the (001) Ga3Ir surface (space group P42/mnm) (terminated by half a plane of Ga, with IrGa beneath) was studied in r2SCAN, where its E_vac − EF equals 3.97 eV. Within r2SCAN, the (110) surface of V3As2 (space group P4/m) (ending in half a plane of V over 2 As) is found to have an E_vac − EF of 3.52 eV.